Calculated properties

When a Ti atom occupying a vanadium lattice site (Ti(V)) in K3 O8 V1 [I-42m] (1 out of 4) is calculated with DD-PBE0, the calculated E_LUMO − E_HOMO is 1.852 eV, the total spin magnetic moment of the cell is 1 μ_B and the largest local spin magnetic moment μ_spin is 0.136 μ_B.
When Ti substituting for Zr (site 1 of 3) in Zr5Ga2C3 [C2/m] (1 in 15) is calculated with r²SCAN+SOC, the density of states N(E) averaged over approximately EF ± 0.4 eV is 0.300 states/eV per atom.
When F1 O2 Se1 Tl1 [P2_1/m] is calculated with r2SCAN, the average volume per atom is 20 Å3/atom.
We ran PBE0-1/3 on the neutral Br vacancy (V(Br)) (site 4 of 7) in Bi2 Br7 Cs1 [P-1] (calculated in a cell of 40 atoms) (remark: doubtful) and found that its calculated width of the largest electronic gap close to EF is 2.535 eV.
We ran HSE06 on the neutral Zn vacancy (V(Zn)) (5-fold site) in Ca2 Ga4 Si1 Zn3 [P-4m2] (30-site supercell, all Δμ = 0 relative to the elemental phases) (remark: doubtful: it includes the strain energy of another functional's geometry) and found that its ΔEf is 0.8 eV.
We ran r2SCAN on the neutral Ni vacancy (V(Ni)) (site 1 of 4) in Hf1 Mg3 Ni8 [Cm] (calculated in a cell of 36 atoms) and found that its mean outward displacement of first-shell atoms from the defect site is -0.067 Å and its largest host-atom relaxation distance is 0.086 Å.
We ran r2SCAN on neutral antisite Se on the Mo sublattice (Se(Mo)) (site 1 of 3) in Mo3 Nb1 S4 Se4 [Pmm2] (calculated in a cell of 24 atoms) and found that its density of states N(E) averaged over approximately EF ± 0.4 eV is 0.442 states/eV per atom.
When a neutral Pb-on-S antisite (site 3 of 5) in Pb3Cd3S5Se [P1] (24-atom cell) is calculated with HSE06, the calculated width of the largest electronic gap close to EF is 0.564 eV and the calculated E_LUMO − E_HOMO is 0.000 eV.
We ran sX-LDA on a (100) slab of Hg1 Se1 [Pmn2_1] (film 7.9 angstroms in thickness) (remark: doubtful: a label or description may not fit the structure that was computed) and found that its calculated smallest direct gap is 0.990 eV. As measured, bulk Hg1 Se1 (F-43m) has a band gap of 0.0 eV (zero-gap material).
We ran HSE06 on a (110) slab of Nb4 Pd1 Ta5 [P4/mmm] (film 9.3 angstroms in thickness) and found that its vacuum work function is 4.7 eV.
When the (010) surface of Y2LuScO6 [P21/c] (10.9 Å film) is calculated with HSE06, the calculated smallest direct gap is 4.837 eV.
When Ga2 Ir2 La1 [P4/nmm] is calculated with PBEsol, the density of states N(E) averaged over approximately EF ± 0.4 eV is 0.516 states/eV per atom.
When the (001) surface of Ti5Se4 [I4/m] (6.9 Å film) is calculated with HSEsol, the vacuum work function is 3.8 eV.
When a (110) film of Ir1 Mo1 (approx. thickness: 10 Å, orientation: {100} (parent cubic basis), substitution: Rh for outermost Ir) is calculated with r2SCAN, the density of states N(E) averaged over approximately EF ± 0.2 eV is 0.908 states/eV per atom.
When Ba4 In3 Mg1 Sr8 [I4mm] is calculated with HSE06, the calculated band gap is 0.0 eV.
We ran PBEsol on a Re atom occupying a Ge lattice site (Re(Ge)) in lithium niobate-type ZnGeO3 (1 out of 8) (remark: doubtful: differences from other cells or methods may come from unequal k-meshes, smearings or other settings) and found that its largest local spin magnetic moment μ_spin is 1.523 μ_B.